Compound & Case & Theory & Remark & Result \\
\hline
atomic Al adsorbed on Ru(10-11) & - & rev-vdW-DF2 & this method missed its lab check & formation energy (against Al(s)) -1.50 eV \\
SiH2Cl adsorbed on Mo(111) & - & r2SCAN+rVV10//rev-vdW-DF2 & the same calculation in rev-vdW-DF2 missed its lab check & formation energy (against SiH4(g), HCl(g) and H2(g)) -4.04 eV \\
interstitial H in amorphous InGaZnO4 of low density (5.53 g/cm³) & mean over 3 sites with 3 In around the hydroxyl's O, Fermi level at the conduction band minimum, against ½H2 & HSE & a learned potential made the glass; not checked against measurements & formation energy (charge +1) -0.58 eV \\
Ir(211) slab with adsorbed atomic P & - & r2SCAN+rVV10//rev-vdW-DF2 & the same calculation in rev-vdW-DF2 missed its lab check & formation energy (against PH3(g) and H2(g)) -3.07 eV \\
Rh(cod)Cp adsorbed on Rh(111) precovered with 1.3 (Cp) per nm² & 1.57 nm² cell, cod: 1,5-cyclooctadiene & RPBE//rev-vdW-DF2 & the same calculation in rev-vdW-DF2 missed its lab check on clean surfaces & formation energy (against Rh(cod)Cp(g)) 0.66 eV; change in adsorption energy from the clean surface (positive if weaker) 0.47 eV \\